{"formula": "Y6AlSb2", "sg": "P-62m", "case": "neutral C interstitial, 27-atom cell, from the pure elements", "xc": "DFT (r2SCAN)", "formation enthalpy [eV]": -0.87}
{"formula": "Cs3PoSe", "sg": "P-6", "case": "neutral Se-on-Po antisite defect (Se_Po) (site 2 of 2), 30-atom cell, μi = μi(pure element)", "xc": "hybrid DFT (HSE06)", "remark": "doubtful: it includes the strain energy of another functional's geometry", "formation enthalpy [eV]": -0.17}
{"formula": "La4GeAsS2", "sg": "P2/m", "case": "neutral As vacancy (V_As), 32-atom cell, μi = μi(pure element)", "xc": "MACE-MPA-0 (machine-learned potential)", "formation enthalpy [eV]": 3.69}
{"formula": "AgI", "sg": "P63mc", "case": "neutral I vacancy (site 2 of 2), 32-atom cell, I-rich", "xc": "HSE06+D3(BJ)", "remark": "doubtful: it includes the strain energy of another functional's geometry", "formation enthalpy [eV]": 3.55}
{"formula": "YbMgGe", "sg": "Pnma", "case": "neutral Yb vacancy (V_Yb), 24-atom cell, μi = μi(pure element)", "xc": "AM05", "remark": "doubtful: it includes the strain energy of another functional's geometry", "formation enthalpy [eV]": 2.84}
{"formula": "NiCu3", "sg": "C2/m", "case": "neutral Cu vacancy (V_Cu) (site 3 of 3), 32-atom supercell, Cu-rich conditions", "xc": "hybrid DFT (HSE06)", "remark": "doubtful: it includes the strain energy of another functional's geometry", "formation enthalpy [eV]": 1.25}
{"formula": "Mg3La4", "sg": "P2/m", "case": "neutral La-on-Mg antisite defect (La_Mg), 28-atom supercell, Mg-rich conditions", "xc": "DFT (PBEsol)", "formation enthalpy [eV]": 0.36}
{"formula": "CaMgIn", "sg": "P31m", "case": "neutral Mg vacancy (V_Mg), 27-atom cell, μi = μi(pure element)", "xc": "hybrid DFT (HSE06)", "remark": "doubtful: it includes the strain energy of another functional's geometry", "formation enthalpy [eV]": 1.43}
{"formula": "VTaO4", "sg": "P2/c", "case": "neutral native O interstitial (O_i), 24-atom cell, μi = μi(pure element)", "xc": "optB88-vdW", "remark": "doubtful: it includes the strain energy of another functional's geometry", "formation enthalpy [eV]": 0.14}
{"formula": "Hf3TaS2Se6", "sg": "P2/m", "case": "neutral Se vacancy (V_Se) (next to 1 Hf and 2 Ta), 36-atom cell, μi = μi(pure element)", "xc": "SevenNet-0 (machine-learned potential)", "remark": "doubtful: it includes the strain energy of another functional's geometry", "formation enthalpy [eV]": 2.13}
{"formula": "Mg2Ni3In", "sg": "P6_3/mmc", "case": "neutral Mg-on-In antisite defect (Mg_In), 36-atom cell, μi = μi(pure element)", "xc": "PET-OMat-S (machine-learned potential)", "formation enthalpy [eV]": 0.18}
{"formula": "RbAlSbH", "sg": "R3m", "case": "neutral Sb vacancy (V_Sb), 32-atom cell, μi = μi(pure element)", "xc": "r²SCAN+D3(BJ)-ATM", "remark": "doubtful", "formation enthalpy [eV]": 3.59}
{"formula": "YAlSi2", "sg": "P-3m1", "case": "neutral Si vacancy (V_Si) (4-fold site), 32-atom cell, μi = μi(pure element)", "xc": "hybrid DFT (HSE06)", "remark": "doubtful: it includes the strain energy of another functional's geometry", "formation enthalpy [eV]": 1.60}
{"formula": "WSTe", "case": "neutral S vacancy in a sheet, 36-atom cell, from the pure elements", "xc": "DFT (r2SCAN)", "formation enthalpy [eV]": 3.21}
{"formula": "WMo3S7Se", "sg": "Cm", "case": "neutral S vacancy (site 6 of 7), 24-atom cell, from the pure elements", "xc": "rev-vdW-DF2", "formation enthalpy [eV]": 3.43}
{"formula": "Y2Sc5InN8", "sg": "P4/mmm", "case": "neutral N vacancy (V_N) (next to 2 In, 2 Sc and 2 Y), 32-atom cell, μi = μi(pure element)", "xc": "hybrid DFT (HSE06)", "remark": "doubtful: it includes the strain energy of another functional's geometry", "formation enthalpy [eV]": 2.31}
{"formula": "Ru2CoNi3Al6", "sg": "P3m1", "case": "neutral Al-on-Ru antisite defect (Al_Ru) (next to 8 Al, 3 Ni and 3 Ru), 48-atom cell, μi = μi(pure element)", "xc": "optB86b-vdW", "remark": "doubtful: it includes the strain energy of another functional's geometry", "formation enthalpy [eV]": 0.98}
{"formula": "NiSiP2", "sg": "P-4m2", "case": "neutral P-on-Ni antisite, 32-atom cell, from the pure elements", "xc": "SOGGA", "remark": "doubtful: it includes the strain energy of another functional's geometry", "formation enthalpy [eV]": 0.69}
{"formula": "Ta3NbCo12", "sg": "P-6m2", "case": "neutral Ta vacancy (site 2 of 2), 48-atom cell, from the pure elements", "xc": "DFT (r2SCAN)", "remark": "doubtful: it includes the strain energy of another functional's geometry", "formation enthalpy [eV]": 2.11}
{"formula": "HfZrSnN", "sg": "P-6m2", "case": "neutral Zr interstitial, 32-atom cell, from the pure elements", "xc": "SevenNet-l3i5 (machine-learned potential)", "formation enthalpy [eV]": 4.33}
{"formula": "TaNi6In", "sg": "P4/mmm", "case": "neutral Ni vacancy (V_Ni) (next to 4 In and 8 Ni), 32-atom cell, μi = μi(pure element)", "xc": "BEEF-vdW", "remark": "doubtful: it includes the strain energy of another functional's geometry", "formation enthalpy [eV]": 0.78}
{"formula": "Ti4AlSiC2", "sg": "P-6m2", "case": "neutral Ti vacancy (V_Ti) (site 1 of 2), 32-atom cell, μi = μi(pure element)", "xc": "DFT (PBEsol)", "formation enthalpy [eV]": 5.53}
{"formula": "tetragonal GeP", "sg": "I4mm", "case": "neutral P-on-Ge antisite, 32-atom cell, P-rich", "xc": "DFT (r2SCAN)", "formation enthalpy [eV]": 0.44}
{"formula": "Mg3Pd12Ga", "sg": "P4/mmm", "case": "neutral Pd vacancy (V_Pd) (site 4 of 5), 32-atom cell, μi = μi(pure element)", "xc": "DFT (PBEsol)", "formation enthalpy [eV]": 1.35}